Q: What does HSE06+D3 give for monoclinic MnNb<sub>2</sub>S<sub>4</sub> (manganese niobium sulfide) (space group Pc, No. 7)?
A: The volume is 16.9 Å³ per atom.

Task: estimate the DFT-r2SCAN result for beta-HgCrO<sub>4</sub>.
Answer: volume 15.0 Å³ per atom

Task: estimate the r2SCAN+U result for Co5O4(AsO4)2 (space group P-1).
Answer: volume 11.1 Å³ per atom

Task: estimate the r2SCAN+rVV10 result for triclinic HAsO<sub>3</sub> (space group P-1, No. 2).
Answer: volume 9.2 Å³ per atom